Simulation summary

When an In atom (neighbours O at 2.11, 2.14, 2.18 and 2.24 Å; H at 1.85 Å; nearest metal Zn at 2.82 Å; 1.85 Å from the defect) at an O vacancy holding one H (charge 0; as H on metal; the missing O was bonded to 2 In and 1 Ga; nearest metals In at 1.7 Å, In at 2.1 Å, Ga at 2.9 Å, Zn at 3.0 Å and Ga at 3.1 Å) in reduced-density amorphous InGaZnO4 (ρ = 5.53 g cm⁻³) is calculated with HSE06 on r2SCAN geometries (remark: a learned potential made the glass; it may ionize in a larger cell; this form is never the stable one in HSE06), the integrated s spin density within the atom's PAW sphere is 0.002 electrons, the p-electron spin moment of the atom within its PAW sphere is 0.022 electrons and the atomic d spin population ρ_d within the PAW radius is 0.013 electrons.
When a Zn atom (neighbours O at 1.94, 1.97, 1.99 and 2.02 Å; nearest metal Zn at 2.72 Å; 4.17 Å from the defect) at an O vacancy with one H 2.1 Å away (charge 0; as H on metal; the missing O was bonded to 1 Ga and 3 Zn; the metals nearest to the vacant site are Ga at 1.7 Å, Zn at 2.1 Å, Zn at 2.4 Å, Zn at 2.4 Å and Zn at 3.3 Å) in amorphous gallium zinc oxide with an atomic Ga:Zn ratio of 1:2 is calculated with LAK on r2SCAN geometries (remark: a learned potential made the glass; it may ionize in a larger cell; this form is never the stable one in HSE06), the integrated s spin density within the atom's PAW sphere is 0.006 electrons, the p-electron spin moment of the atom within its PAW sphere is 0.004 electrons and the atomic d spin population ρ_d within the PAW radius is 0.001 electrons.
When a Ga atom (neighbours O at 1.86, 1.87 and 2.06 Å; nearest metal Ga at 3.01 Å; 1.84 Å from the defect) with the most spin in its sphere at an O vacancy holding one H (charge 0; as H on metal; the missing O was bonded to 2 Ga and 1 Zn; nearest metals Ga at 1.8 Å, Ga at 1.8 Å, Ga at 3.5 Å, Zn at 3.6 Å and Zn at 3.6 Å) in amorphous gallium zinc oxide with an atomic Ga:Zn ratio of 1:1 is calculated with HSE06 on r2SCAN geometries (remark: a learned potential made the glass; this form is never the stable one in HSE06), the integrated s spin density within the atom's PAW sphere is 0.221 electrons, the p-electron spin moment of the atom within its PAW sphere is 0.110 electrons and the atomic d spin population ρ_d within the PAW radius is 0.003 electrons.